| Compound | Space group | System | Functional | Remark | Result |
|---|---|---|---|---|---|
| GeHfTe | - | thin film exposing the (100) face, about 10 Å thick, with Pb for the outermost Ge | HSEsol+SOC | - | calculated E_gap 0.0 eV |
| AsNi5 | C2/m | (110)-oriented surface, 4.1 Å film | DFT (LDA) | - | electronic density of states near the Fermi level (within about 0.2 eV) 1.970 states/eV per atom |
| Yb3Ag2HgGe3 | Amm2 | - | MACE-MPA-0 (machine-learned potential) | - | transverse elastic wave velocity in the polycrystal 1.619 km/s; Debye temperature from elastic wave velocities 192.5 K |
| Co2Mn3Te6 | R-3 | - | TM | doubtful | electronic density of states near the Fermi level (within about 0.4 eV) 0.638 states/eV per atom; spin polarization P close to the Fermi level 3.70 %; maximum site-projected spin moment 3.377 μB |
| Hf3S2Se10Zr3 | Cm | - | GW (G₀W₀@r2SCAN) | - | calculated E_gap 1.3 eV |
| RbPbAs | P63mc | neutral As vacancy, 24-atom cell | DFT-PBEsol | doubtful: the cell, or its vacuum, may be too small for this result | calculated widest band gap in the vicinity of the Fermi level 0.267 eV |
| OSZn2 | I-42d | (110)-oriented surface, 5.2 Å film | rMS-RPBEl | - | EA 3.7 eV |
| Cu3Pt5 | R-3m | V_Pt[0] (site 2 of 3), 32-atom cell, Cu-rich | AM05 | doubtful: it includes the strain energy of another functional's geometry | defect formation energy 1.6 eV |
| Br5ClCsLiTe | P1 | - | DFT-PBEsol | - | V/N 37 Å3/atom |
| Np | P4/nmm | (100) surface, 6.8 Å film | DFT-HSE06 | doubtful: it includes the strain energy of another functional's geometry | surface formation energy 1.7 J/m^2 |
| C4TaTi3 | Pm-3m | B_C (next to 2 Ta and 4 Ti), 1 in 16 | PET-MAD-S 1.6 (machine-learned potential) | - | substitution energy E_sub 0.9 eV |
| Ta2NiAl3 | R-3m | Pb substituting for Al, 1 in 12 | optB88-vdW | doubtful: it includes the strain energy of another functional's geometry | substitution energy E_sub 3.0 eV |
| C6Ga2In3Tl3 | Pm | - | DFT-HSE06 | doubtful: it includes the strain energy of another functional's geometry | ΔEf 1.2 eV per atom |
| FSbSrZn | P4/nmm | Zn_i[0], 32-atom cell | DFT-PBEsol | doubtful | total magnetic moment per cell 0.221 μB; maximum site-projected spin moment 0.048 μB |
| CuFe2S3 | Pnma | (010)-oriented surface, 4.8 Å film | DFT-HSE06 | doubtful | calculated E_gap 0.5 eV |
| Pb6S2SeTe3 | C2 | V_Te[0] (site 1 of 3), 36-atom cell | DFT-PBEsol | - | calculated energy of the lowest unoccupied state relative to the highest occupied state 0.180 eV; calculated widest band gap in the vicinity of the Fermi level 0.260 eV |
| B2Hf3Ir5 | P4/mbm | Fe_Ir (4-fold site), 1 in 20 | DFT (LDA) | - | electronic density of states near the Fermi level (within about 0.4 eV) 0.328 states/eV per atom |
| Hf3S3Se2Te | - | neutral S-on-Se antisite in a sheet, 36-atom cell | DFT-HSE06 | - | calculated widest band gap in the vicinity of the Fermi level 1.344 eV; calculated energy of the lowest unoccupied state relative to the highest occupied state 1.344 eV |
| Zr2TaSe6 | - | sheet | DFT-PBEsol | - | electronic density of states near the Fermi level (within about 0.4 eV) 0.357 states/eV per atom |
| c-indium oxide | - | Ti_In (site 1 of 2), 1 in 16 | r2SCAN+D3(BJ)-ATM | - | substitution energy E_sub -3.1 eV |
| Ti4IrCu | P4/mmm | - | SevenNet-l3i5 (machine-learned potential) | - | ΔEf -0.4 eV per atom |
| CdMgS4Zn2 | I-42m | Cl_S, 1 in 20 | DFT (LDA) | doubtful: it includes the strain energy of another functional's geometry | substitution energy E_sub 1.2 eV |
| Al3Hf3Ir2Rh | P-62m | (10-10)-oriented surface, 18.6 Å film | DFT (LDA) | doubtful: it includes the strain energy of another functional's geometry | surface formation energy 2.6 J/m^2 |
| InMg8Pd2Pt4Zn | P2/m | - | r2SCAN-L | - | calculated E_gap 0.0 eV |